DFT results

formula; symmetry; case; method; result
Ta₅Ge₃B; P6₃/mcm; -; r²SCAN+rVV10; "modulus of elasticity in shear 128 GPa; Young's modulus 322 GPa"
ZnSnBiSb; R3m; -; r²SCAN+rVV10; ¹¹⁹Sn QS 0.71 mm/s
silver indium gallium oxide Ag₂InGaO₄; P3̄m1; -; DFT (r2SCAN); κL along the highest-κ direction at 300 K (r2SCAN, BTE) 17.65 W/m·K
nickel zinc boride Ni₃ZnB₂; C2/m; (113̄) surface, non-spin-polarized; DFT (r2SCAN); workfunction 5.08 eV